Computed values

[HSE06] LiLuS2 (R-3m), (0001) biaxial strain, ε = -3%: strain perpendicular to the (0001) plane = 1.557 %
[r²SCAN] Al3B3Sb4As2 (P3m1), (0001) biaxial strain, ε = -1.6%: strain perpendicular to the (0001) plane = 0.655 %
[r²SCAN] Co2AlSi2 (P-3m1), (0001) biaxial strain, ε = -3%: strain perpendicular to the (0001) plane = 1.832 %
[r²SCAN] Cr2Se3 (P-31c), (0001) biaxial strain, ε = +1%: strain perpendicular to the (0001) plane = -0.755 %